compound & case & theory & length of the H-Si bond anchoring it to the surface prior to recoil [angstrom] & Bader charge on the kicked H atom before the kick [e] \\
\hline
Si(110), with one H on each top Si atom, then modified (added HF: 1.6 per nm²) & recoil ejection of H from the surface, kick along the outward normal to the H atom, which has 1 H-Si bond to the surface and lies 0.71 Å below the highest atom, 1.25 nm² cell at 0 K & r²SCAN & 1.47 & -0.63 \\